Computed values

Within r²SCAN+rVV10, O adsorbed at 1.6 per nm² on Cl-terminated Ge(111) (one Cl on each top Ge) (1.25 nm² supercell) (remark: a rebuilt layer, which a real surface needn't reach) is found to have a Bader charge averaged over added oxygen atoms that each bind 2 Ge and sit over 0.6 Å below one or more of those of -1.30 e and an average distance between added O and its bonded Ge neighbors (2 in all, at least one more than 0.6 Å above it) of 1.789 angstrom.
Within r²SCAN+rVV10, initially bare tetragonal SrTiO3(001), SrO-ended, after adsorbing 7.4 HBr per nm² (1.21 nm² cell) (remark: a rebuilt layer, which a real surface needn't reach) is found to have a mean atoms-in-molecules (AIM) charge by Bader partitioning for added H with O coordination number 1 of 0.58 e and a mean H-O bond length for added hydrogen bonded to 1 O of 0.972 angstrom.
H-capped 4H-SiC(000-1) with 12.2 H per nm² swapped for F (one H on every top C before exchange) (0.98 nm² supercell) was studied in r²SCAN+rVV10 (remark: a rebuilt layer, which a real surface needn't reach; on the hexagonally stacked one of this polytype's two terraces), where its mean atoms-in-molecules (AIM) charge by Bader partitioning for added F with Si coordination number 1 equals -0.85 e and its mean F-Si bond length for added fluorine bonded to 1 Si equals 1.582 angstrom.
Within r²SCAN+rVV10, AlN(0001) with 75% of the surface Al atoms terminated by OH and 25% by H2O, after adsorption of 8.0 HF/nm² (1.00 nm² supercell) (remark: a rebuilt layer, which a real surface needn't reach; the polar slab has an unscreened field; the starting surface has a lower form) is found to have a mean atoms-in-molecules (AIM) charge by Bader partitioning for added H with N coordination number 1 of 0.38 e and a mean H-N bond length for added hydrogen bonded to 1 N of 1.020 angstrom.
Within r²SCAN+rVV10, initially bare ZrN(100) after replacing 7.2 N per nm² with O (0.84 nm² supercell) is found to have a mean atoms-in-molecules (AIM) charge by Bader partitioning for added O with Zr coordination number 5 of -1.47 e and a mean O-Zr bond length for added oxygen bonded to 5 Zr of 2.333 angstrom.
Within r²SCAN+rVV10, clean adatom/rest-atom reconstructed Si(111)-(2×2) after uptake of 2.0 HCl/nm² (1.53 nm² supercell) (remark: a rebuilt layer, which a real surface needn't reach) is found to have a mean atoms-in-molecules (AIM) charge by Bader partitioning for added Cl with Si coordination number 1 of -0.78 e and a mean Cl-Si bond length for added chlorine bonded to 1 Si of 2.068 angstrom.
rearranged fluorinated m-HfO2(-111) with surface F, after HF adsorption to a coverage of 3.1 nm⁻² (1.31 nm² supercell) was studied in r²SCAN+rVV10 (remark: a rebuilt layer, which a real surface needn't reach), where its mean atoms-in-molecules (AIM) charge by Bader partitioning for added H with O coordination number 1 equals 0.66 e and its mean H-O bond length for added hydrogen bonded to 1 O equals 0.978 angstrom.
Within r²SCAN+rVV10, Br-adsorbed Mo(211) (θ = 6.2 Br/nm², initially adsorbate-free surface) (0.97 nm² supercell) (remark: r2SCAN+rVV10's magnetism here may be an artefact) is found to have a mean atoms-in-molecules (AIM) charge by Bader partitioning for added Br with Mo coordination number 2 of -0.53 e and a mean Br-Mo bond length for added bromine bonded to 2 Mo of 2.604 angstrom.
Within r²SCAN+rVV10, a rearranged form of hydroxylated hexagonal La2O3(0001), with OH, after replacing 10.0 OH per nm² by Br (1.20 nm² cell) (remark: a rebuilt layer, which a real surface needn't reach) is found to have a mean atoms-in-molecules (AIM) charge by Bader partitioning for added Br with La coordination number 3 of -0.76 e and a mean Br-La bond length for added bromine bonded to 3 La of 3.218 angstrom.
F-adsorbed Ir(100) (θ = 3.4 F/nm², initially adsorbate-free surface) (1.18 nm² supercell) was studied in r²SCAN+rVV10, where its mean atoms-in-molecules (AIM) charge by Bader partitioning for added F with Ir coordination number 2 equals -0.59 e and its mean F-Ir bond length for added fluorine bonded to 2 Ir equals 2.089 angstrom.